DFT results

| Compound | Symmetry | Case | Method | Computed band gap [eV] |
|---|---|---|---|---|
| Pb3SnSe4 | Cmmm | - | DFT-HSE06 | 0.38 |
| stannite Cu2HgSiTe4 | I-42m | P = 1 GPa | evGW@r2SCAN | 0.58 |